Si(100)-(2×1), with one H on each dimer atom, SiCl4 adsorbed, 1.18 nm² cell, gas at 10 Pa / transition-state theory on HSE06-D3(BJ)//r2SCAN+rVV10 (remark: not checked against measurements) / log10 of the equilibrium fractional coverage by the intact molecule, ignoring reactions (250 °C) -8.1
amorphous 3:2:1 indium-gallium-zinc oxide, O atom (bonded to 3 In and 1 Ga at 1.94 to 2.28 Å), melt-quench model no. 2, without defects / HSE06 on r2SCAN geometries (remark: such values missed their lab check; a learned potential made the glass) / quadrupole coupling C_Q of ¹⁷O -2.71 MHz
aqueous [Zr(CH3O3S)(OH)3(H2O)2], distorted octahedral, singlet, ligand bound by 1 sulfuryl O; ligand, in any protonation state: methanesulfonate / ωB97M-V/SMD//B3LYP-D4 with no outer waters / intrinsic atomic orbital charge on Zr 1.71 e / intrinsic atomic orbital charge on the methanesulfonate ligand -0.63 e / mean intrinsic atomic orbital charge per hydroxide ligand -0.44 e / mean intrinsic atomic orbital charge per water ligand 0.12 e / intrinsic atomic orbital charge on the most positive H 0.437 e
Ta(CH₃)(a) → Ta(a) + CH₃(a) on the Al₃Ta(110) surface terminated by Al / harmonic transition-state theory on r2SCAN+rVV10//rev-vdW-DF2 (remark: the same calculation in rev-vdW-DF2 missed its lab check on barriers) / log10 of the forward rate constant in s⁻¹ (200 °C) 1.5 / log10 of the forward rate constant in s⁻¹ (300 °C) 3.4 / log10 of the forward rate constant in s⁻¹ (400 °C) 4.7 / log10 of the backward rate constant in s⁻¹ (300 °C, per site at unit coverages) 8.9